Calculated properties

Compound & Symmetry & Case & Functional & Remark & Work function [eV] \\
\hline
cubic Ag-Al compound AgAl (001) & Fd-3m & 4.0 Å film & PBEsol & doubtful: the k-mesh, or the interpolation on it, may be too coarse & 4.25 \\
hexagonal Ag-In-Ga compound Ag3InGa3 (0001) & P63/mmc & 7.1 Å film & SG4 & - & 4.18 \\
rhombohedral Ba-Ir-Ga compound BaIrGa2 (11-20) & R-3m & 12.8 Å film & HSE06 & - & 3.14 \\
Ti-Rh compound TiRh3 & - & slab model of the (111) surface, about 13 Å thick & PBEsol & - & 4.79 \\
tetragonal yttrium iridium gallium silicide YIr2GaSi (100) & P4/nmm & 4.1 Å film & r2SCAN+SOC & - & 4.21 \\
rhombohedral nickel boride NiB4 (11-20) & R-3m & 7.2 Å film & HSE06 & - & 5.19 \\
tetragonal Nb-Ru-Zn compound Nb4Ru5Zn (110) & P4/mmm & 8.9 Å film & HSE06 & - & 4.58 \\
V-Ru compound V2Ru & - & slab model of the (0001) surface, about 13 Å thick ({111} on the underlying cubic axes), with Ta for the outermost V & PBEsol & - & 3.59 \\
triclinic Rh-Pd compound Rh2Pd13 (001) & P-1 & 7.6 Å film & HISS & - & 4.54 \\
tetragonal CaPtGeSi2 (100) & I4mm & 6.4 Å film & LDA & - & 4.36 \\
SrAl2H2 & P-3m1 & (11-20) surface, 13.5 Å film & vdW-DF2 & - & 4.06 \\
Sc3HfCu2 & P4/mmm & (110) surface, 4.5 Å film & HSEsol+SOC & - & 3.27 \\
L12 TaIr3 & Pm-3m & (311) surface, 4.7 Å film & LDA & - & 4.66 \\
tetragonal Rh-Pt compound Rh2Pt3 (101) & I4/mmm & 8.1 Å film & r2SCAN & - & 5.04 \\
orthorhombic Pt5NiGeSi2 (010) & Amm2 & 17.3 Å film & HSE06 & doubtful & 5.04 \\
tetragonal hafnium selenide HfSe (100) & I41md & 7.0 Å film & r2SCAN & - & 4.30 \\
MnRuCoGa & F-43m & (110) surface, 8.2 Å film & r2SCAN & - & 4.60 \\
Sc2InN3 & C2/c & (010) surface, 4.8 Å film & r2SCAN & - & 4.24 \\
orthorhombic Mg-Pd-Cu compound Mg3PdCu (100) & Cmcm & 4.5 Å film & PBEsol & doubtful & 3.62 \\
BaRh2Sb & R-3m & (10-10) surface, 5.2 Å film & EV93 & - & 2.26 \\
monoclinic niobium molybdenum telluride Nb2MoTe6 & C2/m & atomically thin sheet, 1 layer & rev-vdW-DF2 & - & 4.99 \\
Ti2ZrMoTe8 & - & neutral Ti vacancy in a sheet, 24-atom cell & PBEsol & not the ground state & 4.87 \\
LaIrGa3 & I4mm & (100) surface, 4.3 Å film & PBEsol & - & 3.81 \\
orthorhombic tantalum aluminum boride TaAlB (001) & Cmcm & 4.6 Å film & HISS & - & 4.18 \\